DFT results

Boltzmann equation in PET-MAD, on a structure that the potential relaxed and DFT didn't, with La's mass set to 70.9 gives orthorhombic lanthanum scandium oxide (Pnma, #62) (temperature: 300, mass of: La, mass: 70.9) a mean lattice thermal conductivity at 300 K by the Boltzmann equation in a learned potential, with one element's mass changed of 5.09 W/(m K), a lattice thermal conductivity in its best direction at 300 K by the Boltzmann equation in a learned potential, with one element's mass changed of 5.63 W/(m K), a lattice thermal conductivity in its worst direction at 300 K by the Boltzmann equation in a learned potential, with one element's mass changed of 4.14 W/(m K), a ratio of the best direction's lattice thermal conductivity to the worst's at 300 K by the Boltzmann equation in a learned potential, with one element's mass changed of 1.36, a mean lattice thermal conductivity with one isotope of each element at 300 K by the Boltzmann equation in a learned potential, with one element's mass changed of 5.10 W/(m K) and a mean width of the phonons, as a share of their frequency, at 300 K by the Boltzmann equation in a learned potential, with one element's mass changed of 2.1 %.